We ran HSE on Ba3 Ir2 O12 Y2 (space group #224) and found that its theoretical least direct gap is 1.46 eV.
We ran r²SCAN+U on Cr1 Ga2 O5 (space group #12) and found that its theoretical least direct gap is 0.99 eV.
When B4 Mg1 O7 (space group #178) is calculated with r²SCAN, the theoretical least direct gap is 7.95 eV.
When NiAs-type MnO is calculated with HSE, the theoretical least direct gap is 3.76 eV.
We ran HSE on Dy1 F6 K3 (space group #156) (remark: 4f levels left out) and found that its theoretical least direct gap is 6.97 eV and its theoretical band gap with spin-orbit coupling is 6.90 eV.
When AgZrNS (space group Pmn21) is calculated with HSE, the theoretical least direct gap is 2.38 eV and the theoretical band gap with spin-orbit coupling is 2.38 eV.
We ran r²SCAN on CaLa2IrO6 (space group Pc) and found that its theoretical least direct gap is 0.30 eV.
We ran HSE on Mn1 O6 Sr5 (space group #29) and found that its theoretical least direct gap is 3.23 eV.
We ran HSE on Ag1 F2 Hg1 (space group #139) and found that its theoretical least direct gap is 2.35 eV.
When O7 S1 Te2 (space group #31) is calculated with HSE06+D3, the theoretical least direct gap is 5.04 eV, the density is 4.69 g/cm³ and the energy above competing phases is -45 meV/atom. Experimentally, O7 S1 Te2 (Pmn21) has a density of 4.61 g/cm³ (calculated from X-ray cell).
When F15 H3 K3 N1 O1 Ti2 (space group #1) is calculated with HSE, the theoretical least direct gap is 3.84 eV.
When Cu3 La1 O6 (space group #160) is calculated with r²SCAN, the theoretical least direct gap is 0.73 eV.
We ran r²SCAN+U on F4 O1 Rh1 V1 (space group #2) and found that its theoretical least direct gap is 0.40 eV.
When B1 O4 W1 (space group #141) is calculated with r²SCAN, the theoretical least direct gap is 1.19 eV.
When CuNi2O4 (space group C2/c) is calculated with HSE, the theoretical least direct gap is 1.80 eV, the density is 5.76 g/cm³ and the energy above competing phases is 116 meV/atom.
We ran HSE on Br1 Cl1 Gd1 (space group #6) and found that its theoretical least direct gap is 1.27 eV.